DFT results

Ru(0001), with a full layer of H in fcc hollows, C atom (bonded to H and 2 N; C-N 1.32 to 1.34 Å) of intact adsorbed 1,2,4-triazole, coverage 0.99 per nm²
functional: r2SCAN on r2SCAN+rVV10 geometries
Bader charge of C (ground state): 1.11 e

clean Ir(111), C atom (in C3H9AlN; bonded to 3 H and N; one of 3 alike) of reacted AlH3(NMe3) (split into C3H9AlN (on Ir) and 3 × H (on Ir)), surface coverage 0.98 nm⁻²
functional: r2SCAN on r2SCAN+rVV10 geometries
remark: other products may be lower; the hole is probably overscreened in this small cell; a charge-transfer final state, so the main line may lie higher
Bader charge of C (with the core hole, counting its charge): -0.84 e
adsorbate's gain of Bader electrons with the core hole (which overstates the charge transfer): 0.59

(101)-oriented α-cristobalite SiO2 with a single-silanol surface concentration of 4.9 × 10¹⁴ cm⁻², C atom (in C6H18HfN3; bonded to 3 H and C; one of 2 alike) of the adsorbed product of the step O-Hf(NEtMe)3* + NH3 → O-Hf(NH2)(NEtMe)2* + HNEtMe (earlier: Hf(NEtMe)4 binds at O-H and loses NEtMe as HNEtMe), surface coverage 0.61 nm⁻²
functional: r2SCAN on r2SCAN+rVV10 geometries
remark: the product may have lower forms
Bader charge of C (ground state): 0.07 e
Bader charge of C (with the core hole, counting its charge): -1.07 e
adsorbate's gain of Bader electrons with the core hole (which overstates the charge transfer): 0.05
range of the initial-state C 1s shifts over the like atoms (highest less lowest): 0.22 eV

InN [P63mc], C on In's site at the I2 stacking fault on (0001), charge +1
functional: DFT (r2SCAN)
Bader charge of C (on the site nearest the fault plane): 1.19 e
distance from C to its nearest atom (on the site nearest the fault plane): 1.415 Å
Bader charge of C (far from the fault): 1.22 e
distance from C to its nearest atom (far from the fault): 1.397 Å

clean GaAs(110) slab, C atom (bonded to 3 H and C; one of 2 alike) of intact adsorbed acetylacetone (enol), surface coverage 0.74 nm⁻²
functional: r2SCAN on r2SCAN+rVV10 geometries
Bader charge of C (ground state): 0.08 e
Bader charge of C (with the core hole, counting its charge): -1.16 e
adsorbate's gain of Bader electrons with the core hole (which overstates the charge transfer): 0.16
range of the initial-state C 1s shifts over the like atoms (highest less lowest): 0.25 eV

clean TiN(100) slab, C atom (bonded to 4 C) of intact adsorbed tBuCOOH, surface coverage 0.86 nm⁻²
functional: r2SCAN on r2SCAN+rVV10 geometries
remark: at best metastable, as a reacted form is lower; the hole is probably overscreened in this small cell
Bader charge of C (with the core hole, counting its charge): -0.95 e
adsorbate's gain of Bader electrons with the core hole (which overstates the charge transfer): 0.47

2H-molybdenum(IV) sulfide [P63/mmc, hexagonal], carbon substitutional on sulfur next to an interstitial hydrogen atom, 2H polytype, at the measured lattice, charge -1, atom: C with 1 H at 1.09 Å and 3 Mo at 2.11 Å, part of the defect
functional: DFT (r2SCAN)
Bader charge of C (ground state): -0.87 e

hydroxylated α-Al2O3(0001), with 15.3 bridging OH per nm², C atom (in C2H6Al; bonded to 3 H and Al; C-Al 1.99 Å) of the adsorbed product of the step O-SiMe3* + Al2Me6 → O-Al2Me5* + SiMe4 (earlier: SiMe3(NMe2) binds at O-H and loses NMe2 as HNMe2), coverage 0.73 per nm²
functional: r2SCAN on r2SCAN+rVV10 geometries
remark: the product may have lower forms
Bader charge of C (ground state): -0.70 e
Bader charge of C (with the core hole, counting its charge): -1.35 e
adsorbate's gain of Bader electrons with the core hole (which overstates the charge transfer): 0.10

(0001) surface of β-Si3N4 with NH2 and NH coverages of 6.0 and 6.0 nm⁻², C atom (in C6H19HfN4; bonded to 3 H and N; one of 2 alike) of the adsorbed product of the step N-Hf(NEtMe)3* + N2H4 → N-Hf(NEtMe)2(NHNH2)* + HNEtMe (earlier: Hf(NEtMe)4 binds at N-H and loses NEtMe as HNEtMe), surface coverage 0.67 nm⁻²
functional: r2SCAN on r2SCAN+rVV10 geometries
remark: the product may have lower forms
Bader charge of C (ground state): 0.35 e
Bader charge of C (with the core hole, counting its charge): -0.74 e
adsorbate's gain of Bader electrons with the core hole (which overstates the charge transfer): 0.14
range of the initial-state C 1s shifts over the like atoms (highest less lowest): 0.28 eV

bare NiAl(110), C atom (bonded to 3 H and C; one of 2 alike) of intact adsorbed SiH3(NEt2), coverage 1.08 per nm²
functional: r2SCAN on r2SCAN+rVV10 geometries
remark: the hole is probably overscreened in this small cell
Bader charge of C (with the core hole, counting its charge): -1.13 e
adsorbate's gain of Bader electrons with the core hole (which overstates the charge transfer): 0.43

hydroxylated m-HfO2(-111) slab with 2.3 singly coordinated and 2.3 bridge-bonded OH groups per nm² of surface, C atom (bonded to H and 2 C; one of 5 alike) of intact adsorbed PhSH, surface coverage 0.76 nm⁻²
functional: r2SCAN on r2SCAN+rVV10 geometries
Bader charge of C (ground state): 0.00 e
Bader charge of C (with the core hole, counting its charge): -1.21 e
adsorbate's gain of Bader electrons with the core hole (which overstates the charge transfer): 0.12
range of the initial-state C 1s shifts over the like atoms (highest less lowest): 0.18 eV

pristine p(2×2)-reconstructed Si(100) with buckled dimers, C atom (bonded to 2 H, C and S) of intact adsorbed EtSH, surface coverage 0.85 nm⁻²
functional: r2SCAN on r2SCAN+rVV10 geometries
remark: at best metastable, as a reacted form is lower
Bader charge of C (ground state): -0.11 e

CoSi2(111) without adsorbates, its outer trilayer consisting of one Co plane between two Si planes, C atom (bonded to 3 H and N; one of 4 alike) of intact adsorbed SiMe2(NMe2)2, surface coverage 0.91 nm⁻²
functional: r2SCAN on r2SCAN+rVV10 geometries
Bader charge of C (ground state): 0.24 e
range of the initial-state C 1s shifts over the like atoms (highest less lowest): 0.13 eV

gaseous imidazole, C atom (bonded to H, C and N; the higher in binding energy of 2 such), isolated molecule
functional: r2SCAN on r2SCAN+rVV10 geometries
Bader charge of C (ground state): 0.30 e
Bader charge of C (with the core hole, counting its charge): -0.78 e

pristine p(2×2)-reconstructed Ge(100) with buckled dimers, C atom (bonded to 2 H, O and C) of intact adsorbed EtOH, surface coverage 0.78 nm⁻²
functional: r2SCAN on r2SCAN+rVV10 geometries
remark: less sure, as electrons probably drifted into a level that the hole pulls down
Bader charge of C (with the core hole, counting its charge): -0.62 e
adsorbate's gain of Bader electrons with the core hole (which overstates the charge transfer): 0.20

clean Mo(110), C atom (in C4H10AlO; bonded to 3 H and Al) of reacted AlMe2(OiPr) (split into C4H10AlO (on Mo) and CH3 (on Mo)), surface coverage 0.89 nm⁻²
functional: r2SCAN on r2SCAN+rVV10 geometries
remark: other products may be lower; the hole is probably overscreened in this small cell; a charge-transfer final state, so the main line may lie higher
Bader charge of C (with the core hole, counting its charge): -1.36 e
adsorbate's gain of Bader electrons with the core hole (which overstates the charge transfer): 0.81

clean Co(0001), C atom (in C5O5W; bonded to O and W; one of 3 alike) of reacted W(CO)6 (split into C5O5W (on Co) and CO (on Co)), surface coverage 1.19 nm⁻²
functional: r2SCAN on r2SCAN+rVV10 geometries
remark: other products may be lower
Bader charge of C (ground state): 0.84 e
Bader charge of C (with the core hole, counting its charge): 0.18 e
local spin moment of C (ground state): 0.01 μB
local spin moment of C (with the core hole): -0.18 μB
adsorbate's gain of Bader electrons with the core hole (which overstates the charge transfer): 0.96
range of the initial-state C 1s shifts over the like atoms (highest less lowest): 0.23 eV

clean RuAl(110) slab, C atom (bonded to 2 H, C and Al) of intact adsorbed AlEt3, surface coverage 1.00 nm⁻²
functional: r2SCAN on r2SCAN+rVV10 geometries
Bader charge of C (ground state): -0.62 e
Bader charge of C (with the core hole, counting its charge): -1.30 e
adsorbate's gain of Bader electrons with the core hole (which overstates the charge transfer): 0.57

gaseous tetraethoxohafnium (Hf(OEt)4), C atom (bonded to 2 H, O and C; one of 4 alike), isolated gas-phase molecule
functional: r2SCAN on r2SCAN+rVV10 geometries
Bader charge of C (ground state): 0.59 e
Bader charge of C (with the core hole, counting its charge): -0.54 e
range of the initial-state C 1s shifts over the like atoms (highest less lowest): 0.12 eV

gaseous 1-isopropylcyclopentadiene (iPrCpH), C atom (bonded to 3 C), isolated gas-phase molecule
functional: r2SCAN on r2SCAN+rVV10 geometries
Bader charge of C (ground state): -0.12 e
Bader charge of C (with the core hole, counting its charge): -1.17 e

amorphous InGaZnO4 with 6.9 OH per nm², C atom (bonded to 3 H and C; one of 2 alike) of intact adsorbed AlMe2(OiPr), coverage 0.86 per nm²
functional: r2SCAN on r2SCAN+rVV10 geometries
remark: one small patch, and a learned potential made the glass; the surface is metastable, as it has a lower form; a bond of the surface opens
Bader charge of C (ground state): -0.06 e
Bader charge of C (with the core hole, counting its charge): -1.10 e
adsorbate's gain of Bader electrons with the core hole (which overstates the charge transfer): 0.08
range of the initial-state C 1s shifts over the like atoms (highest less lowest): 0.24 eV

gaseous butanal, C atom (bonded to 2 H and 2 C; C-C 1.52 Å), isolated molecule
functional: r2SCAN on r2SCAN+rVV10 geometries
Bader charge of C (ground state): 0.07 e
Bader charge of C (with the core hole, counting its charge): -1.10 e

Si0.5Ge0.5(100)-(2×1), with one H on each dimer atom, C atom (in C12H15Ru; bonded to H, 2 C and Ru; one of 7 alike) of reacted (benzene)(1,3-cyclohexadiene)ruthenium (turned into C12H15Ru (with H from the slab, on Si)), coverage 0.82 per nm²
functional: r2SCAN on r2SCAN+rVV10 geometries
remark: one random arrangement of the alloy; other products may be lower
Bader charge of C (ground state): -0.22 e
Bader charge of C (with the core hole, counting its charge): -1.25 e
adsorbate's gain of Bader electrons with the core hole (which overstates the charge transfer): 0.26
range of the initial-state C 1s shifts over the like atoms (highest less lowest): 0.60 eV

hydroxylated MgO(111) (13.1 bridging OH/nm²), C atom (in C2F3O2; bonded to 3 F and C) of the adsorbed product of the step OH* + CF3COOH → O2CCF3* + H2O, surface coverage 1.09 nm⁻²
functional: r2SCAN on r2SCAN+rVV10 geometries
remark: the product may have lower forms; less sure, as electrons probably drifted into a level that the hole pulls down
Bader charge of C (with the core hole, counting its charge): 0.93 e
adsorbate's gain of Bader electrons with the core hole (which overstates the charge transfer): 0.12

4H-SiC [P63mc], Cl on C's site next to interstitial H, 4H polytype, charge +2, on the C site with 4 Si at 1.89 Å
functional: DFT (r2SCAN)
Bader charge of C (mean over 3 atoms 3.6 Å from the defect's centre): -2.70 e
Bader charge of C (mean over 4 atoms 3.7 Å from the defect's centre): -2.73 e
Bader charge of Si (one atom 4.3 Å from the defect's centre): 2.73 e
Bader charge of C (one atom 4.8 Å from the defect's centre): -2.73 e

clean Cu(111), C atom (bonded to O and Ru, and to Cu of the surface; one of 2 alike) of intact adsorbed tricarbonyl(1,3-cyclohexadiene)ruthenium, surface coverage 1.14 nm⁻²
functional: r2SCAN on r2SCAN+rVV10 geometries
remark: at best metastable, as a reacted form is lower
Bader charge of C (ground state): 0.78 e
Bader charge of C (with the core hole, counting its charge): 0.08 e
adsorbate's gain of Bader electrons with the core hole (which overstates the charge transfer): 1.09